compound & case & functional & remark & core-level O 1s binding energy (from the vacuum level of the adsorbate-free surface, calibrated to one measured line) [eV] & core-level O 1s binding-energy shift (relative to the substrate's own line) [eV] \\
\hline
SiO₂(101) (α-cristobalite, single SiOH: 4.9 nm⁻²) & surface O atom (bonded to Si, and to Si of the adsorbate; 0.4 Å below the adsorbate-free surface's top heavy atom) beside the adsorbed product of the step Si-O-H* + HfCl4 → Si-O-HfCl3* + HCl (earlier: SiCl4 binds at O-H and loses Cl as HCl, then H2O replaces the grafted group's Cl with OH, releasing HCl (three times)), coverage 0.61 × 10¹⁴ cm⁻² & HSE06 ΔSCF on r2SCAN+rVV10 geometries & its lab check passed, but had no case like this; the product may have lower forms & 537.80 & -0.15 \\